Computed values

[rev-vdW-DF2] silver mercury indium selenide AgHg2InSe4 (I-42m), biaxially strained by -1% in the (001) plane: frequency of the lowest Γ-point optical mode (negative values denote imaginary frequencies) = 11.01 1/cm
[DFT (LDA)] Zn2MgSeTe2 (P3m1): C13 = 33.73 GPa, C33 = 97.73 GPa, C44 = 16.95 GPa, Poisson's ratio (Hill) = 0.325, longitudinal acoustic velocity (polycrystalline average) = 3.961 km/s, transverse sound velocity vt of the polycrystalline aggregate = 2.016 km/s
[rMS-RPBEl] silver thallium aluminum fluoride AgTl2AlF6 (Fm-3m): V/N = 16.6 Å³/atom
[DFT-PBEsol] Ti-Rh-Cu compound TiRhCu2 (I4/mmm) (remark: doubtful: differences from other cells or methods may come from unequal k-meshes, smearings or other settings): frequency of the lowest Γ-point optical mode (negative values denote imaginary frequencies) = 164.5 1/cm
[DFT-HSE06] HfSiO4 (P4/nbm): theoretical direct band gap = 5.741 eV
[DFT-HSE06] CdBa2Se2F2 (P-4m2): theoretical direct band gap = 2.895 eV
[DFT-r2SCAN] In2Ga3N3Bi2 (R3m): E_form = -0.09 eV per atom
[DFT-PBEsol] lithium calcium scandium fluoride LiCaScF6 (P-6): theoretical band gap = 6.34 eV
[r²SCAN+rVV10] ordered SnSe0.75S0.25 (Cm): E_form = -0.49 eV per atom
[DFT-HSE06] Ca3SnGe2Te6 (P1): theoretical band gap = 0.98 eV
[DFT-HSE06] Cd2ZnS2Te (I-4m2): density ρ = 5.057 g cm⁻³, avg. NN distance rNN = 2.525 angstrom, cell parameter a = 4.209 angstrom, c-axis lattice parameter = 17.87 angstrom, mean bond length between the Zn site and its 4 nearest neighbours = 2.414 angstrom
[DFT-HSE06] MgBe4Se4Te (Imm2): E_form = -0.87 eV per atom